With r2SCAN+rVV10, we obtain for Be<sub>5</sub>ZnAs<sub>2</sub>Se<sub>3</sub> (C222<sub>1</sub>) a shear modulus G of 53 GPa and a Young's modulus (Y) of 130 GPa. With r2SCAN, we obtain for CrMoN<sub>4</sub> (Pmmn) a shear modulus G of 224 GPa and a Young's modulus (Y) of 551 GPa.